Relaxed structures from a DFT study of Al on Ga's site at the As core of the 90° Shockley partial in GaAs (F-43m)

They can include metastable forms and reference structures, such as a clean host or a free molecule. Learned potentials proposed many of the starting structures, and made any amorphous part.

The defect in the dipole's cell (AlAs288Ga287), relaxed in r2SCAN:
576
Lattice="19.6274 -19.6999 0.0151 21.968 19.6999 -0.0305 0 0 16.0337" pbc="T T T"
Ga 22.723 -15.997 0.01
As 15.679 -13.531 0.01
As 22.624 -13.54 0.007
Ga 18.002 -12.71 0.011
As 10.981 -10.249 0.021
As 17.97 -10.249 0.008
Ga 20.291 -9.434 0.006
As 20.325 -6.976 0.006
As 27.201 -6.992 -0.001
Ga 22.642 -6.153 0.002
Ga 29.504 -6.203 0.018
Ga 8.596 -6.114 0.017
Ga 15.705 -6.138 0
As 8.503 -3.658 0.017
As 22.765 -3.692 0.001
As 29.561 -3.745 0.012
Ga 3.809 -2.865 0.014
Ga 18.192 -2.868 0
Ga 25.084 -2.863 -0.007
As 18.536 -0.424 0
Ga 1.104 0.416 0.021
As 35.444 2.826 0.009
As 21.143 2.871 -0.004
As 14.36 2.999 -0.01
Ga 16.642 3.749 -0.001
Ga 23.472 3.709 -0.006
Ga 37.757 3.711 -0.014
As 30.603 6.108 0.031
As 16.711 6.184 0.005
As 23.582 6.163 -0.003
Ga 19.003 6.99 -0.002
Ga 25.911 6.978 0.002
Ga 32.941 6.963 0.002
As 12.133 9.408 -0.014
As 19.023 9.437 0.002
As 25.947 9.438 -0.002
Ga 14.428 10.202 0.025
Ga 21.319 10.265 -0.006
Ga 28.273 10.263 0.01
As 21.28 12.72 -0.01
As 28.247 12.727 -0.006
Ga 16.686 13.463 -0.01
Ga 23.582 13.544 -0.013
As 23.472 15.999 -0.022
Ga 18.847 16.799 -0.021
As 3.445 -0.415 0.077
Ga 7.908 0.397 0.057
Ga 30.584 3.623 0.085
As 14.403 12.642 0.068
Ga 31.871 -3.017 0.215
Ga 13.889 0.617 0.269
As 32.429 -0.627 0.724
Ga 11.645 0.607 1.302
As 34.723 -0.615 1.742
Ga 12.18 -6.048 1.943
As 12.242 -3.567 1.851
As 28.789 -0.475 1.949
Ga 24.327 0.427 1.932
As 10.97 2.929 1.894
Ga 8.704 7.007 1.944
As 16.981 -16.815 2.011
Ga 19.287 -15.985 2.015
As 19.171 -13.533 2.012
As 26.046 -13.508 1.988
Ga 14.47 -12.742 2.016
Ga 21.477 -12.715 2.009
As 14.468 -10.261 2.009
As 21.44 -10.26 2.007
As 28.306 -10.261 1.988
Ga 30.615 -9.512 2.001
Ga 9.818 -9.385 2.03
Ga 16.803 -9.432 2.014
Ga 23.742 -9.434 2.006
As 30.605 -7.083 2.008
As 16.842 -6.964 2.019
As 23.77 -6.982 2.005
As 9.829 -6.894 2.016
Ga 19.179 -6.152 2.012
Ga 26.074 -6.176 2.001
As 5.024 -3.669 2.026
As 19.307 -3.692 2.016
As 26.166 -3.718 1.998
Ga 35.104 -3.035 2.007
Ga 21.644 -2.858 2.001
Ga 28.469 -2.933 2.013
Ga 14.686 -2.808 1.978
As 21.974 -0.409 1.984
Ga 17.502 0.411 2.031
Ga 39.271 0.433 1.971
As 4.238 2.871 1.998
As 17.717 2.868 2.004
As 24.637 2.874 1.987
Al 34.144 3.568 2.008
Ga 20.019 3.698 2.003
Ga 27.009 3.672 1.998
Ga 6.493 3.751 1.96
Ga 13.212 3.817 1.968
As 27.088 6.141 2
As 34.101 6.068 1.995
As 13.27 6.236 2.001
As 20.128 6.154 2.003
Ga 29.436 6.947 2.041
Ga 15.574 6.982 2.01
Ga 22.435 6.988 2.002
As 15.581 9.418 2.025
As 22.471 9.446 2.001
As 29.463 9.434 2.014
Ga 17.87 10.239 2.008
Ga 24.786 10.273 2.001
As 17.83 12.687 2.006
As 24.76 12.733 1.995
Ga 20.115 13.523 1.996
Ga 27.079 13.571 2.001
As 20.003 15.977 1.983
Ga 22.283 16.816 1.98
As 21.956 19.273 1.985
Ga 32.889 -6.305 2.115
Ga 7.345 -2.791 2.063
As 15.212 -0.399 2.06
Ga 4.647 0.422 2.065
As 31.707 2.769 2.138
As 32.853 -3.873 2.239
As 7.03 -0.339 2.202
Ga 31.033 0.395 2.453
As 11.756 -0.361 3.632
Ga 11.193 -2.749 3.912
As 38.074 -0.429 3.913
Ga 27.645 0.406 3.904
Ga 35.693 0.419 3.882
Ga 9.859 3.798 3.923
As 9.846 6.23 3.941
As 20.439 -16.824 4.017
Ga 22.732 -15.996 4.021
As 15.676 -13.541 4.014
As 22.619 -13.545 4.014
Ga 18.001 -12.718 4.014
Ga 24.911 -12.724 4.007
As 10.982 -10.259 4.027
As 17.973 -10.259 4.013
As 24.866 -10.277 4.007
Ga 27.161 -9.481 3.997
Ga 13.306 -9.385 4.005
Ga 20.292 -9.441 4.011
As 20.329 -6.984 4.01
As 27.158 -7.046 4.005
As 13.325 -6.897 3.983
Ga 29.467 -6.336 4.011
Ga 22.641 -6.154 4.007
Ga 15.682 -6.108 4.02
Ga 8.674 -5.999 4.027
As 29.46 -3.92 4.001
As 36.234 -3.769 4.031
As 22.761 -3.699 4.003
As 15.78 -3.642 4.029
As 8.7 -3.492 4.031
Ga 3.784 -2.877 4.018
Ga 25.075 -2.876 3.998
Ga 18.162 -2.848 4.017
As 3.442 -0.422 4.017
As 25.347 -0.422 3.973
Ga 1.125 0.421 3.994
Ga 14.055 0.395 4.046
Ga 20.873 0.421 4.022
As 28.148 2.83 4.026
As 14.286 2.868 3.956
As 21.156 2.872 4.003
As 35.415 2.861 3.993
As 7.574 2.996 3.989
Ga 16.58 3.682 4.001
Ga 23.486 3.704 3.996
Ga 37.756 3.701 3.98
As 16.681 6.137 4.012
As 23.596 6.165 4
Ga 32.943 6.949 4.006
Ga 12.136 7.014 4.002
Ga 18.98 6.96 4.006
Ga 25.926 6.99 4.002
As 12.128 9.441 4.009
As 19.01 9.413 4.007
As 25.97 9.459 4.001
Ga 14.438 10.192 4.038
Ga 21.307 10.25 4.005
Ga 28.301 10.304 4.01
As 21.27 12.706 4
As 28.307 12.787 3.999
Ga 16.687 13.48 4.019
Ga 23.572 13.533 3.996
As 23.454 15.987 3.986
Ga 18.849 16.818 3.98
As 18.525 -0.406 4.075
Ga 30.567 3.613 4.133
As 30.597 6.1 4.072
As 14.421 12.621 4.078
Ga 31.668 -3.045 4.243
Ga 8.07 0.607 4.288
As 31.153 -0.639 4.771
Ga 10.309 0.597 5.326
As 28.851 -0.623 5.763
As 34.775 -0.48 5.927
Ga 39.249 0.42 5.928
As 10.941 2.921 5.905
As 16.96 -16.824 6.017
Ga 19.273 -15.996 6.02
As 19.161 -13.541 6.021
As 26.044 -13.506 6.025
Ga 14.51 -12.699 6.019
Ga 21.47 -12.724 6.02
As 21.432 -10.268 6.018
As 28.308 -10.262 6.001
As 14.486 -10.232 6.006
Ga 30.609 -9.487 6.03
Ga 9.818 -9.39 6.03
Ga 16.818 -9.422 6.015
Ga 23.734 -9.445 6.01
As 30.603 -7.056 6.038
As 16.856 -6.963 6.01
As 23.756 -6.995 6.013
As 9.829 -6.9 6.029
Ga 19.189 -6.152 6.013
Ga 26.06 -6.205 6.011
Ga 12.176 -6.05 6.007
As 26.127 -3.758 6.011
As 4.999 -3.699 6.014
As 19.318 -3.697 6.008
As 12.23 -3.564 6.005
Ga 28.425 -3.028 5.986
Ga 21.653 -2.864 6.009
Ga 35.077 -2.944 6.018
Ga 7.306 -2.811 6.014
As 21.989 -0.417 6.018
Ga 24.306 0.439 5.998
As 4.234 2.876 6.013
As 17.696 2.864 6.011
As 24.621 2.884 6.009
Ga 13.232 3.71 5.97
Ga 20.013 3.687 6.004
Ga 26.976 3.701 6.002
Ga 34.238 3.693 6.039
Ga 6.499 3.754 6.018
As 20.123 6.146 6.009
As 13.257 6.16 5.99
As 27.078 6.161 6.014
As 34.155 6.156 6.011
Ga 8.709 6.998 5.962
Ga 15.554 6.956 6.017
Ga 22.433 6.976 6.004
Ga 29.421 6.975 6.049
As 15.574 9.398 6.038
As 22.468 9.434 6.006
As 29.457 9.452 6.022
Ga 17.867 10.219 6.011
Ga 24.783 10.258 6.005
As 17.838 12.666 6.01
As 24.75 12.717 5.999
Ga 20.115 13.529 6.002
Ga 27.066 13.548 5.997
As 20.004 15.987 5.989
Ga 22.286 16.826 5.989
As 21.973 19.285 5.965
Ga 32.898 -6.293 6.092
Ga 14.642 -2.78 6.056
As 6.749 -0.402 6.094
Ga 4.469 0.413 6.055
Ga 17.326 0.419 6.071
As 32.866 -3.858 6.172
As 14.933 -0.331 6.197
As 31.909 2.827 6.152
Ga 32.549 0.444 6.46
As 10.199 -0.388 7.636
Ga 10.815 -2.774 7.912
As 25.507 -0.421 7.939
Ga 27.899 0.419 7.898
Ga 35.928 0.392 7.882
Ga 9.873 3.768 7.925
As 20.431 -16.825 8.027
Ga 22.723 -15.997 8.027
As 15.681 -13.53 8.027
As 22.624 -13.54 8.024
Ga 18.003 -12.709 8.028
Ga 24.906 -12.681 8.016
As 10.982 -10.249 8.038
As 17.971 -10.249 8.025
As 24.879 -10.237 8.016
Ga 13.316 -9.413 8.014
Ga 20.291 -9.434 8.022
Ga 27.183 -9.44 8.005
As 20.325 -6.975 8.023
As 27.201 -6.992 8.016
As 13.356 -6.941 7.99
Ga 22.642 -6.153 8.019
Ga 29.504 -6.203 8.035
Ga 8.596 -6.114 8.034
Ga 15.705 -6.138 8.017
As 36.226 -3.795 8.004
As 8.503 -3.659 8.033
As 15.833 -3.683 8.011
As 22.765 -3.692 8.017
As 29.561 -3.745 8.029
Ga 3.809 -2.865 8.031
Ga 18.192 -2.868 8.017
Ga 25.084 -2.863 8.01
As 18.536 -0.424 8.017
As 38.224 -0.436 7.965
Ga 1.104 0.415 8.038
Ga 20.855 0.422 8.001
As 35.445 2.828 8.021
As 7.63 2.877 7.998
As 21.142 2.871 8.013
As 28.186 2.858 7.983
As 14.36 2.999 8.007
Ga 16.642 3.749 8.016
Ga 23.472 3.709 8.01
Ga 37.758 3.713 8.005
As 30.602 6.108 8.047
As 9.841 6.202 7.961
As 16.711 6.184 8.022
As 23.582 6.163 8.014
Ga 12.138 6.976 7.992
Ga 19.003 6.99 8.015
Ga 25.911 6.978 8.019
Ga 32.94 6.962 8.016
As 12.133 9.408 8.003
As 19.023 9.437 8.019
As 25.947 9.438 8.015
Ga 14.428 10.202 8.042
Ga 21.319 10.264 8.011
Ga 28.273 10.263 8.027
As 21.28 12.72 8.007
As 28.247 12.727 8.011
Ga 16.686 13.463 8.007
Ga 23.582 13.544 8.004
As 23.472 15.999 7.995
Ga 18.847 16.799 7.996
As 3.445 -0.415 8.094
Ga 7.908 0.397 8.074
Ga 30.586 3.622 8.102
As 14.403 12.642 8.085
Ga 31.871 -3.017 8.232
Ga 13.889 0.616 8.285
As 32.428 -0.627 8.741
Ga 11.645 0.607 9.318
As 34.722 -0.616 9.759
As 12.242 -3.567 9.868
Ga 24.327 0.427 9.949
As 10.97 2.928 9.911
As 16.982 -16.815 10.028
Ga 19.288 -15.985 10.032
As 19.171 -13.533 10.029
As 26.046 -13.508 10.005
Ga 14.473 -12.741 10.033
Ga 21.478 -12.715 10.026
As 14.468 -10.26 10.026
As 21.441 -10.26 10.024
As 28.306 -10.261 10.005
Ga 30.615 -9.512 10.018
Ga 9.818 -9.386 10.047
Ga 16.803 -9.432 10.031
Ga 23.742 -9.434 10.023
As 30.605 -7.083 10.024
As 16.842 -6.964 10.035
As 23.77 -6.982 10.022
As 9.83 -6.895 10.033
Ga 19.179 -6.152 10.028
Ga 26.074 -6.176 10.018
Ga 12.18 -6.048 9.96
As 5.024 -3.669 10.043
As 19.307 -3.692 10.033
As 26.166 -3.718 10.015
Ga 35.104 -3.036 10.024
Ga 21.644 -2.858 10.018
Ga 28.47 -2.933 10.03
Ga 14.686 -2.808 9.995
As 28.79 -0.475 9.966
As 21.973 -0.409 10.001
Ga 17.502 0.411 10.048
Ga 39.271 0.432 9.988
As 4.238 2.871 10.015
As 17.717 2.868 10.021
As 24.637 2.874 10.004
Ga 34.155 3.577 10.026
Ga 20.019 3.698 10.02
Ga 27.009 3.672 10.014
Ga 6.493 3.751 9.976
Ga 13.212 3.817 9.985
As 27.089 6.141 10.017
As 34.102 6.077 10.012
As 13.27 6.236 10.018
As 20.128 6.154 10.019
Ga 8.704 7.007 9.961
Ga 15.574 6.982 10.026
Ga 22.435 6.988 10.019
As 15.581 9.418 10.042
As 22.472 9.446 10.018
As 29.463 9.434 10.031
Ga 17.87 10.239 10.024
Ga 24.786 10.273 10.018
As 17.83 12.687 10.023
As 24.76 12.733 10.012
Ga 20.115 13.523 10.013
Ga 27.079 13.571 10.018
As 20.003 15.977 10
Ga 22.283 16.816 9.997
As 21.956 19.273 10.002
Ga 32.889 -6.305 10.132
Ga 7.345 -2.792 10.08
As 15.212 -0.399 10.076
Ga 4.647 0.422 10.081
Ga 29.436 6.947 10.058
As 7.031 -0.339 10.219
As 31.708 2.774 10.155
As 32.853 -3.873 10.256
Ga 31.034 0.398 10.47
As 11.756 -0.361 11.649
Ga 11.193 -2.75 11.929
As 38.074 -0.429 11.93
Ga 27.646 0.407 11.92
Ga 35.691 0.417 11.896
Ga 9.859 3.798 11.94
As 20.44 -16.824 12.034
Ga 22.732 -15.996 12.037
As 15.677 -13.541 12.032
As 22.619 -13.545 12.031
Ga 18.001 -12.717 12.031
Ga 24.911 -12.724 12.024
As 10.983 -10.259 12.043
As 17.973 -10.259 12.03
As 24.866 -10.277 12.024
Ga 27.161 -9.481 12.014
Ga 13.306 -9.385 12.022
Ga 20.292 -9.441 12.028
As 20.329 -6.984 12.027
As 27.158 -7.046 12.022
As 13.325 -6.896 12
Ga 29.467 -6.336 12.028
Ga 22.641 -6.154 12.024
Ga 15.682 -6.108 12.037
Ga 8.674 -5.999 12.044
As 29.46 -3.92 12.018
As 36.235 -3.769 12.048
As 22.761 -3.699 12.019
As 15.78 -3.642 12.046
As 8.7 -3.492 12.047
Ga 3.784 -2.877 12.035
Ga 25.075 -2.876 12.015
Ga 18.162 -2.848 12.034
As 3.442 -0.423 12.034
As 25.348 -0.422 11.99
Ga 1.126 0.421 12.011
Ga 20.873 0.421 12.039
As 28.149 2.83 12.041
As 14.286 2.868 11.973
As 21.156 2.872 12.02
As 35.416 2.859 12.013
As 7.574 2.996 12.006
Ga 16.58 3.682 12.018
Ga 23.486 3.704 12.012
Ga 37.755 3.701 11.995
As 16.681 6.137 12.028
As 9.846 6.23 11.958
As 23.596 6.165 12.017
Ga 32.942 6.948 12.026
Ga 12.136 7.014 12.019
Ga 18.98 6.96 12.022
Ga 25.926 6.99 12.018
As 12.128 9.441 12.026
As 19.01 9.413 12.023
As 25.97 9.459 12.017
Ga 21.307 10.25 12.022
Ga 28.301 10.304 12.027
As 21.27 12.706 12.017
As 28.307 12.787 12.016
Ga 16.687 13.48 12.035
Ga 23.572 13.532 12.013
As 23.454 15.986 12.003
Ga 18.849 16.818 11.997
As 18.525 -0.406 12.092
Ga 14.055 0.395 12.063
Ga 30.57 3.614 12.15
As 30.597 6.1 12.09
Ga 14.438 10.191 12.054
As 14.421 12.621 12.095
Ga 31.668 -3.045 12.26
Ga 8.07 0.607 12.305
As 31.154 -0.639 12.788
Ga 10.309 0.597 13.343
As 28.851 -0.623 13.779
As 34.775 -0.48 13.943
Ga 39.249 0.42 13.944
As 10.941 2.921 13.922
As 16.96 -16.824 14.033
Ga 19.273 -15.996 14.036
As 19.161 -13.541 14.039
As 26.044 -13.506 14.042
Ga 14.51 -12.699 14.036
Ga 21.47 -12.724 14.037
As 21.432 -10.268 14.035
As 28.308 -10.262 14.018
As 14.486 -10.232 14.023
Ga 30.609 -9.487 14.046
Ga 9.818 -9.39 14.047
Ga 16.818 -9.422 14.032
Ga 23.734 -9.445 14.027
As 16.856 -6.963 14.026
As 23.755 -6.995 14.03
As 9.829 -6.9 14.045
Ga 19.189 -6.152 14.03
Ga 26.06 -6.205 14.028
Ga 12.176 -6.05 14.024
As 26.127 -3.758 14.028
As 4.999 -3.699 14.031
As 19.318 -3.697 14.025
As 12.23 -3.564 14.022
Ga 28.425 -3.028 14.002
Ga 21.653 -2.864 14.026
Ga 35.077 -2.944 14.035
Ga 7.306 -2.811 14.03
As 21.989 -0.417 14.034
Ga 24.306 0.439 14.014
As 4.234 2.876 14.03
As 17.696 2.864 14.028
As 24.621 2.884 14.025
Ga 13.232 3.71 13.986
Ga 20.013 3.687 14.021
Ga 26.976 3.701 14.018
Ga 6.499 3.754 14.035
As 20.123 6.146 14.026
As 13.257 6.16 14.007
As 27.078 6.162 14.03
As 34.155 6.155 14.029
Ga 8.709 6.998 13.979
Ga 15.554 6.956 14.034
Ga 22.433 6.976 14.021
As 22.468 9.434 14.023
As 29.457 9.452 14.039
Ga 17.867 10.219 14.028
Ga 24.783 10.258 14.021
As 17.838 12.666 14.027
As 24.751 12.717 14.016
Ga 20.115 13.528 14.019
Ga 27.066 13.548 14.014
As 20.004 15.987 14.006
Ga 22.287 16.826 14.006
As 21.974 19.285 13.981
As 30.603 -7.056 14.055
Ga 32.898 -6.293 14.109
Ga 14.642 -2.78 14.073
As 6.749 -0.402 14.111
Ga 4.469 0.413 14.071
Ga 17.326 0.419 14.088
Ga 34.239 3.692 14.056
Ga 29.421 6.975 14.066
As 15.574 9.398 14.055
As 32.866 -3.859 14.189
As 14.933 -0.331 14.214
As 31.909 2.827 14.168
Ga 32.549 0.444 14.476
As 10.199 -0.388 15.653
Ga 10.815 -2.774 15.929
Ga 27.899 0.419 15.914
Ga 35.929 0.392 15.897
Ga 9.873 3.768 15.942
As 20.431 -16.825 16.043
Ga 24.906 -12.681 16.033
As 24.879 -10.237 16.033
Ga 13.316 -9.413 16.031
Ga 27.183 -9.44 16.022
As 13.356 -6.941 16.007
As 36.226 -3.795 16.021
As 15.833 -3.683 16.028
As 25.507 -0.421 15.955
As 38.224 -0.436 15.981
Ga 20.855 0.422 16.017
As 7.63 2.877 16.015
As 28.185 2.858 16
As 9.841 6.202 15.978
Ga 12.138 6.976 16.009
